Task: estimate the PET-OMat-S (machine-learned potential) result for BaZn₄La in #216.
Answer: V/N 23.1 Å^3/atom

Q: What does r2SCAN meta-GGA give for Mg₃Ga₂O₆ in #160?
A: The low-frequency dielectric constant is 11.0.

Q: What does LAK give for Ti4ZnPd in Cmmm (remark: doubtful: it includes the strain energy of another functional's geometry)?
A: The E_f is -0.26 eV atom⁻¹.

Q: What does HSE06 hybrid DFT give for Sn₂GaO in #160?
A: The calculated VBM–CBM gap is 0.00 eV.

Q: What does optB86b-vdW give for TiMoS3Se in Cm (remark: doubtful: it includes the strain energy of another functional's geometry)?
A: The E_f is -1.03 eV atom⁻¹.

Task: estimate the r2SCAN meta-GGA result for SrNi₂Cu₃ in #191.
Answer: direction-averaged Drude plasma frequency 4.353 eV, ħω_p,ab 4.345 eV, c-axis Drude plasma frequency 4.370 eV, direction-averaged ρλ 13.55 10⁻¹⁶ Ω m², (ρλ)_ab 13.25 10⁻¹⁶ Ω m² and ρλ along the c-axis 14.19 10⁻¹⁶ Ω m²

Q: What does Stillinger-Weber (force field) give for ordered Hg₀.₂Zn₀.₈Te in #160 (uniaxially strained by -1.5% along [11̄00])?
A: The energy relative to the unstrained structure is 1.088 meV per atom and the σ_uniaxial (tensile > 0) is -0.764 GPa.

Task: estimate the r2SCAN meta-GGA result for delafossite AgAlO₂ in #166 (+1.5% [0001]/[112̄0] shear strain).
Answer: minimum optical phonon frequency ω_min at the Γ point (imaginary modes negative) 95.48 cm⁻¹, mean clamped-ion dielectric constant 5.311 and n_∞ (orientational average) 2.305

Task: estimate the MACE-MPA-0 (machine-learned potential) result for MnPdNi₄ in #216.
Answer: B_0 164 GPa

Task: estimate the PET-OMat-S (machine-learned potential) result for AlB2-type ScZn₂ (ε_biax = -3% in the (0001) plane).
Answer: V/N 17.0 Å^3/atom

Task: estimate the DFT (PBEsol) result for Co₄Zn in #87.
Answer: minimum optical phonon frequency ω_min at the Γ point (imaginary modes negative) 180.9 cm⁻¹

Task: estimate the DFT (PBEsol) result for Sn₄PbSi₃ in #160 (remark: without LO-TO splitting).
Answer: highest phonon wavenumber at q = 0 (without LO–TO splitting) 434 cm⁻¹

Q: What does MS1 give for rhombohedral LaAlO₃ in #167 (uniaxially strained by +0.8% along [0001])?
A: The energy relative to the unstrained structure is 0.713 meV per atom and the σ_uniaxial (tensile > 0) is 2.916 GPa.

Task: estimate the HSE06 hybrid DFT result for CrTiSi₃C₅ in #156 (ε_biax = -0.5% in the (0001) plane).
Answer: calculated VBM–CBM gap 0.86 eV

Q: What does HSE06 hybrid DFT give for GaAl₃BP₅ in #160?
A: The calculated direct gap E_g,dir is 1.702 eV.

Q: What does rVV10 give for PdSiS₃ in #12 (uniaxially strained by -2.25% along [010])?
A: The minimum optical phonon frequency ω_min at the Γ point (imaginary modes negative) is 53.74 cm⁻¹.

Q: What does HSE06 hybrid DFT give for ordered Li₃As₀.₅P₀.₅ in #187?
A: The calculated direct gap E_g,dir is 2.792 eV.

Q: What does rVV10 give for As₂Se₃ in #12 (-1.5% axial strain along [010] at fixed cross-section) (remark: without LO-TO splitting)?
A: The highest phonon wavenumber at q = 0 (without LO–TO splitting) is 230 cm⁻¹.

Task: estimate the HSE06 hybrid DFT result for Y₂AgAuTe in #187 (at 1.5 GPa) (remark: without LO-TO splitting).
Answer: highest phonon wavenumber at q = 0 (without LO–TO splitting) 198 cm⁻¹

Q: What does DFT (PBEsol) give for Cu₃Ag in #139 (in the Pd₃Ag lattice)?
A: The ρλ along the c-axis is 7.789 10⁻¹⁶ Ω m².

Task: estimate the r2SCAN meta-GGA result for Ga2Se2Te in I41md.
Answer: minimum optical phonon frequency ω_min at the Γ point (imaginary modes negative) 45.01 cm⁻¹

Task: estimate the DFT-LDA result for InAl2P3 in Immm.
Answer: calculated VBM–CBM gap 0.00 eV

Task: estimate the HSE06 hybrid DFT result for ordered Al₀.₂₅In₀.₇₅ in #194.
Answer: E_f 0.13 eV atom⁻¹

Q: What does M05 give for CuPt-ordered Ga₀.₅Al₀.₅As in #160?
A: The calculated VBM–CBM gap is 2.45 eV.

Q: What does PET-OMat-S+D3(BJ) (machine-learned potential) give for Zn2SiGeSe6 in R3?
A: The minimum optical phonon frequency ω_min at the Γ point (imaginary modes negative) is 55.79 cm⁻¹.

Q: What does HSE06 hybrid DFT give for Ge2BiSbSe5 in Cm?
A: The V/N is 27.5 Å^3/atom.

Task: estimate the r2SCAN meta-GGA result for ordered HgS₀.₁₂₅Se₀.₈₇₅ in #156.
Answer: E_f -0.24 eV atom⁻¹

Task: estimate the HSE06 hybrid DFT result for Ta₂SiB in #194 (remark: without LO-TO splitting).
Answer: highest phonon wavenumber at q = 0 (without LO–TO splitting) 675 cm⁻¹

Task: estimate the r2SCAN meta-GGA result for CdGaSbS in #160 (ε_biax = -0.8% in the (112̄0) plane).
Answer: V/N 26.9 Å^3/atom

Q: What does PBE0 give for ordered Mg₀.₅Zn₀.₅Te in #26?
A: The calculated direct gap E_g,dir is 3.239 eV.

Task: estimate the DFT-LDA result for Be₃ZnSe₄ in #215 (at 8 GPa).
Answer: V/N 16.3 Å^3/atom

Task: estimate the WC result for Rh₂GaB₂ in #139.
Answer: average DOS within approximately ±0.2 eV of the Fermi level 0.337 states/eV per atom